{"compound": "BaBi2", "space_group": "C2/m, monoclinic", "method": "r²SCAN+rVV10", "ΔE_f [eV/atom]": -0.73}
{"compound": "Li5AtCl4", "space_group": "P3m1", "method": "r²SCAN", "ΔE_f [eV/atom]": -1.85}